Calculated properties

Within DFT-PBE, a neutral N-on-As antisite (next to 4 In) in GaIn₂NAs₂ (P3m1) (24 atoms per supercell) is found to have a mean outward shift of the defect site's first shell of neighbours of -0.327 Å and a largest shift of a host atom of 0.343 Å. A neutral Al-on-Sb antisite in AlIn₂SbAs₂ (P3m1) (24 atoms per supercell) was studied in DFT-PBEsol, where its mean outward shift of the defect site's first shell of neighbours equals -0.105 Å and its largest shift of a host atom equals 0.166 Å. Within DFT-PBEsol, a neutral Cd-on-Zn antisite (site 3 of 4) in Zn₄CdTe₅ (Cm) (30 atoms per supercell) is found to have a mean outward shift of the defect site's first shell of neighbours of 0.136 Å and a largest shift of a host atom of 0.144 Å. A neutral vacant Cd site in rocksalt cadmium oxide (32 atoms per supercell) was studied in DFT-r2SCAN, where its mean outward shift of the defect site's first shell of neighbours equals 0.165 Å and its largest shift of a host atom equals 0.165 Å. A neutral vacant Mn site in SnMnO₄ (P2/m) (24 atoms per supercell) was studied in DFT-PBEsol, where its mean outward shift of the defect site's first shell of neighbours equals 0.227 Å and its largest shift of a host atom equals 0.417 Å. A neutral vacant Se site in Hg₄Te₃Se (P4̄3m) (32 atoms per supercell) was studied in DFT-PBEsol, where its mean outward shift of the defect site's first shell of neighbours equals -0.210 Å and its largest shift of a host atom equals 2.824 Å. Within DFT-PBE, a neutral V vacancy in CaCl2-type VO2 (Pnnm) (24-atom cell) is found to have a mean outward shift of the defect site's first shell of neighbours of 0.123 Å and a largest shift of a host atom of 0.315 Å. Within DFT-PBE, a neutral Ti-on-Zr antisite in TiZrSi₄ (F222) (36 atoms per supercell) is found to have a mean outward shift of the defect site's first shell of neighbours of -0.059 Å and a largest shift of a host atom of 0.072 Å. Within PBE+D3(BJ), a neutral S vacancy (next to 3 Ti) in TiSnS4 (P-3m1) (24-atom cell) is found to have a mean outward shift of the defect site's first shell of neighbours of 0.271 Å and a largest shift of a host atom of 0.275 Å. Within DFT-PBEsol, a neutral Pd-on-Se antisite in pyrite-type palladium diselenide (24 atoms per supercell) is found to have a mean outward shift of the defect site's first shell of neighbours of 0.033 Å and a largest shift of a host atom of 0.229 Å. Within DFT-PBE, a neutral vacant Zr site (site 2 of 2) in NbZr₃C₄ (R3̄m) (32 atoms per supercell) is found to have a mean outward shift of the defect site's first shell of neighbours of 0.090 Å and a largest shift of a host atom of 0.093 Å. Within DFT-PBEsol, a neutral Co-on-Al antisite in Al₄CuCo (P4/mmm) (24 atoms per supercell) is found to have a mean outward shift of the defect site's first shell of neighbours of -0.198 Å and a largest shift of a host atom of 0.559 Å. Within DFT-PBEsol, a neutral vacant Ag site in AgLi₃ (Fm3̄m) (32 atoms per supercell) is found to have a mean outward shift of the defect site's first shell of neighbours of -0.052 Å and a largest shift of a host atom of 0.189 Å. A neutral Si-on-Co antisite (site 2 of 2) in NiCo₃Si₈ (I4/mmm) (24 atoms per supercell) was studied in DFT-PBE, where its mean outward shift of the defect site's first shell of neighbours equals 0.126 Å and its largest shift of a host atom equals 0.129 Å. A neutral vacant Ge site in CaCl2-type germanium dioxide (-1% biaxial strain in the (100) plane, 24-atom supercell) was studied in DFT-PBEsol, where its mean outward shift of the defect site's first shell of neighbours equals 0.052 Å and its largest shift of a host atom equals 0.074 Å. A neutral vacant Pt site in PtZrSi (Pnma) (24 atoms per supercell) was studied in DFT-PBE, where its mean outward shift of the defect site's first shell of neighbours equals -0.081 Å and its largest shift of a host atom equals 0.107 Å.